First-principles data

At the BEEF-vdW on rev-vdW-DF2 geometries level, an ordered monolayer of the thiol C7H8S (R-SH → RS* + H*, R = benzyl, H* on a surface anion) on bare (101)-oriented anatase TiO₂ substrate (remark: not checked against measurements; a small difference, which magnifies errors; at one density or more, protons moved, so the layer isn't quite the equation's product) shows a differential reaction energy per molecule from 2.58 to 3.45 molecules/nm² (negative = favorable) of -0.5 eV and a differential reaction energy per molecule from 3.45 to 5.17 molecules/nm² (negative = favorable) of 0.4 eV.
At the r²SCAN+rVV10 on rev-vdW-DF2 geometries level, an ordered monolayer of the thiol C4H10S (R-SH → RS* + ½ H2, R = butyl) on bare Ru(10-10) (remark: not checked against measurements; a small difference, which magnifies errors) shows a differential reaction energy per molecule from 3.49 to 4.36 molecules/nm² (negative = favorable) of -2.8 eV.
According to r²SCAN+rVV10 on rev-vdW-DF2 geometries, an ordered monolayer of the thiol C6H6S (R-SH → RS* + ½ H2, R = phenyl) on bare Pd(111) (remark: not checked against measurements; r2SCAN+rVV10's magnetism here may be an artefact; a small difference, which magnifies errors) has a differential reaction energy per molecule from 3.81 to 4.36 molecules/nm² (negative = favorable) of -1.2 eV and a differential reaction energy per molecule from 4.36 to 5.09 molecules/nm² (negative = favorable) of -1.3 eV.
According to rev-vdW-DF2, an ordered monolayer of the alkyne C14H26 (R-C≡CH → RCC* + ½ H2, R = dodecyl) on Ag(111) (clean surface) (remark: not checked against measurements; a small difference, which magnifies errors) has a differential reaction energy per molecule from 3.97 to 4.63 molecules/nm² (negative = favorable) of -1.3 eV and a differential reaction energy per molecule from 4.63 to 5.56 molecules/nm² (negative = favorable) of -0.9 eV.
At the r²SCAN+rVV10 on rev-vdW-DF2 geometries level, an ordered monolayer of the phosphonic acid C11H23O3P (R-PO(OH)2 → RPO3H* + ½ H2, R = undec-10-enyl) on clean (110) facet of NiAl (remark: not checked against measurements; a small difference, which magnifies errors) shows a differential reaction energy per molecule from 3.46 to 4.33 molecules/nm² (negative = favorable) of -3.7 eV.
According to rev-vdW-DF2, an ordered monolayer of the alcohol C18H38O (R-OH → RO* + ½ H2, R = octadecyl) on Pt(111) (clean surface) (remark: not checked against measurements; a small difference, which magnifies errors) has a differential reaction energy per molecule from 3.75 to 4.28 molecules/nm² (negative = favorable) of -0.4 eV and a differential reaction energy per molecule from 4.28 to 5.00 molecules/nm² (negative = favorable) of -0.8 eV.
According to rev-vdW-DF2, an ordered monolayer of the amine C18H39N (R-NH2 → RNH2*, R = octadecyl) on uncovered (101̄0) surface of hexagonal wurtzite-type ZnO (remark: not checked against measurements; a small difference, which magnifies errors) has a differential reaction energy per molecule from 2.98 to 3.98 molecules/nm² (negative = favorable) of -2.6 eV and a differential reaction energy per molecule from 3.98 to 4.47 molecules/nm² (negative = favorable) of -2.0 eV.
According to BEEF-vdW on rev-vdW-DF2 geometries, an ordered monolayer of the phosphonic acid C11H25O3P (R-PO(OH)2 → RPO3H* + ½ H2, R = undecyl) on Ni(111) (clean surface) (remark: not checked against measurements; a small difference, which magnifies errors) has a differential reaction energy per molecule from 3.21 to 3.85 molecules/nm² (negative = favorable) of -0.4 eV and a differential reaction energy per molecule from 3.85 to 4.81 molecules/nm² (negative = favorable) of -3.1 eV.
At the optB88-vdW on rev-vdW-DF2 geometries level, an ordered monolayer of the alcohol C8H18O (R-OH → RO* + ½ H2, R = octyl) on clean (110) facet of RuAl (remark: not checked against measurements; r2SCAN+rVV10's magnetism here may be an artefact; a small difference, which magnifies errors) shows a differential reaction energy per molecule from 3.19 to 3.99 molecules/nm² (negative = favorable) of -2.2 eV and a differential reaction energy per molecule from 3.99 to 5.32 molecules/nm² (negative = favorable) of -1.9 eV.
According to r²SCAN+rVV10 on rev-vdW-DF2 geometries, an ordered monolayer of the phosphonic acid C4H11O3P (R-PO(OH)2 → RPO3H* + H*, R = butyl, H* on a surface anion) on adsorbate-free rutile-type SnO₂(110) (remark: not checked against measurements; sensitive to the slab's thickness; a small difference, which magnifies errors; at one density or more, not every molecule is bonded to the surface; at one density or more, protons moved, so the layer isn't quite the equation's product; at one density or more, a proton has passed between the heads, so the equation gives their average form) has a differential reaction energy per molecule from 3.11 to 4.66 molecules/nm² (negative = favorable) of -1.5 eV.
At the BEEF-vdW on rev-vdW-DF2 geometries level, an ordered monolayer of the carboxylic acid C8H8O2 (R-COOH → RCOO* + ½ H2, R = benzyl) on Cu(111) (clean surface) (remark: not checked against measurements; a small difference, which magnifies errors) shows a differential reaction energy per molecule from 3.64 to 4.55 molecules/nm² (negative = favorable) of -0.8 eV and a differential reaction energy per molecule from 4.55 to 5.21 molecules/nm² (negative = favorable) of 4.0 eV.
At the r²SCAN+rVV10 on rev-vdW-DF2 geometries level, an ordered monolayer of the carboxylic acid C13H23F3O2 (R-COOH → RCOO* + ½ H2, R = 12,12,12-trifluorododecyl) on Al(111) (clean surface) (remark: not checked against measurements; a thicker slab binds a little more weakly; a small difference, which magnifies errors) shows a differential reaction energy per molecule from 3.63 to 4.15 molecules/nm² (negative = favorable) of -2.9 eV and a differential reaction energy per molecule from 4.15 to 4.84 molecules/nm² (negative = favorable) of -2.8 eV.